## α-alumina, B-on-O substitution, in the growth that favours it most, with chemical potentials relative to the elements of -0.09 eV for B and -5.51 eV for O
r²SCAN with HSE06 band edges results
remark: not checked against measurements
formation energy in the +2 charge state with the Fermi level at the valence band maximum: -2.85 eV
formation energy in the +1 charge state with the Fermi level at the valence band maximum: 1.59 eV
formation energy in the 0 charge state with the Fermi level at the valence band maximum: 6.20 eV
formation energy in the -1 charge state with the Fermi level at the valence band maximum: 11.34 eV
formation energy in the -2 charge state with the Fermi level at the valence band maximum: 17.60 eV
ΔHf (EF = E_VBM + Eg/2): 5.26 eV

## dehydrated amorphous SiO2 with strained, exposed Si sites and 1.4 free OH/nm², N atom (bonded to H, C and N) of intact adsorbed 1,2,4-triazole, coverage 0.69 per nm²
PBEsol ΔSCF on r²SCAN+rVV10 geometries results
remark: not checked against measurements; one small patch, and a learned potential made the glass; the surface is metastable, as it has a lower form; less sure, as electrons probably drifted into a level that the hole pulls down
core-level N 1s binding-energy shift (relative to N bonded to H, C and N in gaseous triazole): 1.39 eV

## the gas-phase dissociative electron attachment e⁻ + Si(NMe2)(OMe) → Si(NMe2)⁻ + OCH3
PBE0-D3(BJ)//ωB97X-D3(BJ) results
remark: not checked against measurements; a ground state's spin is unsure
thermodynamic threshold energy at 0 K: 4.09 eV

## Al2O3/SiO2/Si(001), Al atom (bonded to 5 O at 1.73 to 2.13 Å; 0.2 Å into the amorphous SiO2 from the SiO2/Al2O3 interface nearest the channel's lower face) in a stack
HSE06 results
remark: one small model of the interface
IAO partial charge on Al in the ground state: 1.34 e

## clean (0001) facet of Co, MoOCl4 adsorbed, 0.84 nm² cell
r²SCAN+rVV10 results
remark: the adsorbed molecule has a nearly broken bond
energy of molecular adsorption, with negative values meaning bound: -4.36 eV

## amorphous phase of InGaZnO4 (270 K/ps quench), In atom (bonded to 4 O; to 5 O without the defect; 1.77 Å from the defect) at an O vacancy holding one H (charge -1; as H on metal; the missing O was bonded to 1 In and 3 Zn; nearest metals In at 1.6 Å, In at 1.8 Å, Zn at 2.0 Å, Zn at 3.6 Å and In at 3.9 Å)
HSE06 on r²SCAN geometries results
remark: such values missed their lab check, which had only other elements; a learned potential made the glass; metals trap two of the electrons, and in HSE06 such forms are almost never as stable as charge +1; includes a lasting rearrangement of the glass
indium-115 quadrupolar coupling C_Q: -233 MHz

## gaseous Mo(vinyl)F5, name: pentafluoro(vinyl)molybdenum
ωB97X-D3(BJ) results
q_Hirshfeld(Mo): 1.07 e
Hirshfeld (stockholder) charge on the ethenyl ligand: -0.05 e
lowest net atomic charge on F from Hirshfeld population analysis: -0.21 e
max. Hirshfeld charge on one F atom: -0.18 e

## an isolated pair of neutral Ni and Xe atoms, lowest electronic state found, head-on collision, by centre-of-mass energy
scalar-relativistic MP2 results
remark: not checked against measurements
turning-point distance for a collision energy of 30 eV: 1.346 Å
turning-point distance for a collision energy of 100 eV: 1.092 Å

## ZrCp(NMe2)3 adsorbed on bare Ir(111), coverage 0.98 per nm², intact
r²SCAN+rVV10 results
remark: at best metastable, as a reacted form is lower in r2SCAN+rVV10
adsorbate net charge from Bader analysis: 0.34 e
adsorption-induced work function change: -2.26 eV

## diamond-cubic Ge (space group Fd-3m), interstitial Ge, net spin 0 μB at charge +2 and 1 μB at charge +1
HISS results
remark: one charge is never the lowest (negative U); this method missed its lab check
(+2/+1) charge transition level above the VBM: 0.82 eV
(+2/+1) charge transition level below the CBM: 0.24 eV

## BHBr2 on W(110)
detailed balance with unit sticking on rev-vdW-DF2 results
remark: this method missed its lab check on binding energies; some starts fell apart, so it may be short-lived
lg(k_des/s⁻¹) at T = 200 °C: -12.4
lg(k_des/s⁻¹) at T = 300 °C: -7.3
lg(k_des/s⁻¹) at T = 400 °C: -3.7

## uncovered (0001) face of ruthenium, C atom (bonded to 3 H and N; one of 6 alike) of intact adsorbed HfCp(NMe2)3, coverage 0.99 per nm²
RPBE ΔSCF on r²SCAN+rVV10 geometries results
remark: its lab check passed, but had no case like this
BE(C 1s) relative to the Fermi edge with single-line experimental calibration: 285.52 eV

## an adlayer of atomic H on Si-terminated MnP-type RhSi(011) (axes b < a < c), 1.58 nm² cell
rev-vdW-DF2 results
remark: not checked against measurements
mean formation energy per adsorbate at 24.0 per nm², against H2(g): 0.06 eV

## gaseous ZrH3Cl⁺, doublet, rearranged, cation of: chlorotrihydridozirconium
ωB97X-D3(BJ) results
maximum Hirshfeld net spin (α − β) at any one hydrogen centre: 0.04
Hirshfeld spin population ρ_spin(Cl): 0.01

## β-silicon nitride (space group P63/m, no. 176), C interstitial, net spin 2 μB at charge 0 and 1 μB at charge -1
HSE06 results
remark: such barriers missed their lab check, and real ones can be far lower
Marcus barrier for hole capture in charge state -1: 0.17 eV

## aqueous equilibrium [Ce(H2O)9]⁴⁺ + C4H4O6²⁻ ⇌ [Ce(C4H4O6)(H2O)6]²⁺ + 3 H2O, ligand, in any protonation state: L-tartrate
PBE0-D3(BJ)/SMD//B3LYP-D4 with no outer waters results
remark: the same calculation in ωB97M-V/SMD missed its lab check; the method's mean absolute error on like measurements is 8.8 log units
log stability constant (log₁₀ K) at 25 °C: 27.2